Pd4SrGe [C2/m, no. 12] was studied in DFT (r2SCAN), where its quadrupole coupling size (Ge) equals 22.7 MHz and its highest NQR line (Ge) equals 3.69 MHz.
Zn2BaSb2 [Pnma, no. 62] was studied in r2SCAN+rVV10, where its energy of formation equals -0.7 eV/atom.